With r2SCAN+rVV10 on rev-vdW-DF2 geometries, we obtain for an ordered monolayer of the phosphonic acid C7H9O3P (R-PO(OH)2 → RPO3H* + H*, R = benzyl, H* on a surface anion) on adsorbate-free monoclinic HfO2(-111) surface (surface density 2.29 molecules per nm², 1 in each cell) (remark: this kind of calculation missed its lab check; such changes were mostly too negative; protons moved, so the layer isn't quite the equation's product) a coating-induced vacuum level shift without band bending of -0.86 eV.
With ωB97X-D3(BJ), we obtain for the gas-phase reaction CoCl2 + HN(CH3)2 → Co(N(CH3)2)Cl + HCl a length of the newly formed Co–N bond in the first product of 1.80 Å, a Mayer bond order of the new Co-N bond in the first product of 1.05, a q_Hirshfeld(Co) in product 1 of 0.43 e, an interatomic distance R(H-Cl) of the newly created bond in the second product of 1.28 Å and a Mayer bond order (MBO) of the newly formed H–Cl bond in the second product of 0.99.
With r²SCAN, we obtain for a complex of a Ga-on-As antisite defect and Mg substituting for Ga (GaAs–MgGa) in zinc blende GaAs (charge +3, atom: Mg with 3 As at 2.74 Å and 6 Ga at 2.77 to 3.26 Å, part of the defect) a ground-state Bader charge of Mg of 1.34 e.
With PBEsol on rescaled r2SCAN geometries, we obtain for an extra C atom in amorphous Al60Ti40 (mean over cells, without zero-point energy) (remark: not checked against measurements; for H in metallic glasses such barriers are mostly above the measured ones; a learned potential made the glass) an E_P per atom, from diamond of 0.92 eV and an activation energy for diffusion of 2.04 eV.
With PBEsol on r2SCAN geometries, we obtain for substitutional Hf on the Ta site in amorphous Ta50Si20N30 (mean across local environments, one per site) (remark: not checked against measurements; a learned potential made the glass; sites were chosen for an easy hop of the host's atom) an attractive interaction energy with a neighbouring Ta vacancy (negative if repulsive) of 0.24 eV, a vacancy exchange barrier with a neighboring Ta vacancy of 1.38 eV and an activation energy offset from tantalum self-diffusion by vacancy hopping (migration energy difference minus vacancy binding energy) of -0.63 eV.
With r2SCAN on r2SCAN+rVV10 geometries, we obtain for a surface Ti atom (bonded to 6 O; 1.6 Å below the adsorbate-free surface's top heavy atom) beside intact adsorbed HfCl4 on hydroxylated anatase TiO2(001) slab with 4.7 terminally bound OH per nm² of surface (at a coverage of 0.78/nm²) (remark: the real surface's full reconstruction is left out; less sure, as electrons probably drifted into a level that the hole pulls down) a final-state Bader charge of Ti, including the core-hole charge of 2.11 e.
Calculations on the band of the symmetric In-C stretch of CH3 bonded to In (one mode per cell) at the reacting site after the step Hf-O-H* + InMe3 → Hf-O-InMe2* + CH4 (earlier: HfCl4 binds at O-H and loses Cl as HCl, then H2O replaces the grafted group's Cl with OH, releasing HCl (three times)) on low-cristobalite SiO2(101) (single-silanol coverage: 4.9 nm⁻²) (simulation cell of 1.6 nm²) with GGA-PBEsol (remark: not checked against measurements; noisy force constants; the product may have lower forms) yield an IR band intensity per simulation cell (electric field along the surface normal) of 0.0 km/mol.
With optB88-vdW//rev-vdW-DF2, we obtain for chlorine loss from adsorbed Ti(CH3)Cl2 (Ti(CH3)Cl2* → Ti(CH3)Cl* + Cl*) on the Si/Ti-terminated C54-TiSi2(131) slab with bulk axes a < b < c (remark: this method puts whole depositions too far uphill) a reaction energy with each species adsorbed separately of -0.13 eV.